## amorphous SiO2 (4.1 OH/nm²), etch step (*O)3Si(OH) + H2O(g) + H2O(g) → (*O)2Si(OH)2 + *OH + H2O(g) (H2O breaking the Si-O back bond, with a second H2O as the proton's relay), one Si at the site coordinated before the step to O at 1.59, 1.61, 1.64 and 1.65 Å, 1.45 nm² simulation cell
r²SCAN+rVV10 results
remark: not checked against measurements; a better way to the gas may need less; one patch of a glass that a learned potential made; one site of one small amorphous model; the surface is metastable, as it has a lower form
energy of the desorbed gaseous product relative to its adsorbed state: 0.73 eV